Calculations on CeIrSi3 [I4mm] with DFT-r2SCAN (remark: doubtful) yield a largest spin moment on one atom of 0.835 μB.
With DFT-r2SCAN, we obtain for ZnIrLa [#187] (+2.4% axial strain in the [1-100] direction) a volume of 22.0 Å³ per atom.
Calculations on InBaGeH [#156] (with the lattice vectors of SrInGeH) with DFT-HSE06 yield a computed smallest direct gap of 1.227 eV.
With PET-OMAD-S (machine-learned potential), we obtain for Li3NaK4S2Se2 [#42] a shear modulus (Hill average) of 15.21 GPa, a Young's modulus (Hill average) of 38.05 GPa, a highest zone-centre vibration of the computed cell of 369.4 cm⁻¹, an energy of mixing from K2Li2SSe and K2Na2SSe in the P4mm structure of 13.74 meV/atom, a Poisson's ratio (Hill average) of 0.251 and a longitudinal speed of sound in a polycrystal of 4.295 km/s.
Calculations on AcSr2NaTe2Se2 [#10] (+3% axial strain in the [010] direction) with DFT-PBEsol (remark: doubtful) yield a mean electronic relative permittivity of 6.107 and a long-wavelength refractive index (mean over directions) of 2.471.
With DFT-HSE06, we obtain for EuNiZnAl2 [I4mm] an elastic constant C13 of 58.69 GPa, an elastic constant C33 of 90.75 GPa, an elastic constant C44 of 38.66 GPa, a largest spin moment on one atom of 6.934 μB, a Poisson's ratio (Hill average) of 0.320 and a longitudinal speed of sound in a polycrystal of 4.210 km/s.
Calculations on MgBa2F6 [#139] ((001) in-plane biaxial strain of +1.5%) with DFT-r2SCAN yield a volume of 15.0 Å³ per atom.
Calculations on Ni5Al3 [Im-3m] with DFT-HSE06 yield a density of states within about 0.2 eV of the Fermi level of 0.319 states/eV per atom.
Calculations on Au4AgSn3 [Pmm2] (+2% uniaxial strain along [001]) with PET-OMat-S (machine-learned potential) yield a volume of 23.2 Å³ per atom.
Calculations on GaZnSrGe2 [#119] with DFT-r2SCAN yield a formation energy of -0.35 eV per atom.
Calculations on Au2CuAsTe4 [#121] with DFT-PBEsol (remark: without LO-TO splitting) yield a highest zone-center phonon of 185 cm⁻¹.
Calculations on TiO2(B) (applied [001]–[010] shear of +1.5%) with DFT-r2SCAN yield a mean distance to the nearest neighbour of 1.850 Å, a shortest distance from Ti to its first shell of neighbours of 1.764 Å and a longest distance from Ti to its first shell of neighbours of 2.132 Å.
Calculations on Zn2CdRbCsO4 [#8] with DFT-HSE06 yield a computed smallest direct gap of 2.727 eV.
With Stillinger-Weber (force field), we obtain for HgZnSeTe [#156] ((001) in-plane biaxial strain of -1.5%) (remark: without LO-TO splitting) a highest zone-center phonon of 312 cm⁻¹.
Calculations on ScBaSiF [#129] ((100) in-plane biaxial strain of +0.75%) with DFT (LDA) yield a computed smallest direct gap of 0.435 eV.
Calculations on GeNb2GaSb2 [#115] with DFT-HSE06 yield a volume of 18.8 Å³ per atom.